According to DFT-HSE06, a C dangling bond back-bonded to three Si atoms near the interface of SiO₂ on the polar faces of 4H-SiC (model 3) (0.9 Å into the 4H-SiC from interface 2, the C face, (000-1), of 4H-SiC against SiO2) (remark: one site in one model; one charge is only metastable; this method failed its lab check) has a position of the +1/0 charge transition level relative to the valence-band maximum of 4H-SiC of -0.23 eV, a depth of the +1/0 charge transition level below the conduction band edge of 4H-SiC of 3.37 eV, a defect level (+1/0) above EV of a-SiO₂ of 2.42 eV and a CTL (+1/0) depth below the a-SiO₂ CBM of 5.06 eV.